Calculated properties

[ωB97M-V//ωB97X-D3(BJ)] gas-phase addition RuO4 + SiCl(CH3)3 → RuO3(Si(CH3)3(O))Cl (remark: not checked against measurements; a species has a lower, rearranged form; a ground state's spin is unsure): reaction enthalpy at 298 K = 91.9 kJ/mol, Gibbs energy of reaction at 100 °C and 1 bar = 147.3 kJ/mol, Gibbs energy of reaction at 200 °C and 1 bar = 163.2 kJ/mol, Gibbs energy of reaction at 300 °C and 1 bar = 179.0 kJ/mol, Gibbs energy of reaction at 400 °C and 1 bar = 194.8 kJ/mol
[ωB97M-V//ωB97X-D3(BJ)] the gas-phase insertion ScBr3 + SiF2 → Sc(SiBrF2)Br2 (remark: this method missed its lab check on transition metals' reaction enthalpies; a species has a lower isomer; the bond is only partly broken in the product): reaction enthalpy at 298 K = -68.8 kJ/mol, Gibbs energy of reaction at 100 °C and 1 bar = -9.8 kJ/mol, Gibbs energy of reaction at 200 °C and 1 bar = 6.6 kJ/mol, Gibbs energy of reaction at 300 °C and 1 bar = 22.9 kJ/mol, Gibbs energy of reaction at 400 °C and 1 bar = 39.1 kJ/mol
[PW6B95-D3(BJ)//ωB97X-D3(BJ)] the gas-phase ligand exchange Rh(Me-amd)(CO)2 + SiH2Cl2 → RhCl(CO)2 + SiH2ClN(C(CH3)(NCH3))(CH3), Me-amd: N,N'-dimethylacetamidinate (remark: not checked against measurements): reaction enthalpy at 298 K = 52.4 kJ/mol
[CCSD(T)//ωB97X-D3(BJ)] the gas-phase addition RuO4 + GeH4 → RuO2(GeH3O)(OH) (remark: not checked against measurements): reaction enthalpy at 298 K = -222.6 kJ/mol